First-principles data

AlIn2Te2S2 (Cm)
functional: PET-OMAD-S (machine-learned potential)
incompressibility: 41 GPa

TiRu2RhAl2 (Cmmm, No. 65)
functional: PET-OMat-S (machine-learned potential)
V/N: 13.9 Å3/atom

L11 PtCu
functional: LDA
density of states N(E) averaged over approximately EF ± 0.2 eV: 0.436 states/eV per atom
average Fermi velocity: 7.250 10⁵ m/s

LiZn2GaS4 (I-42m, No. 121)
functional: LDA
CBM effective mass: 0.22 m_e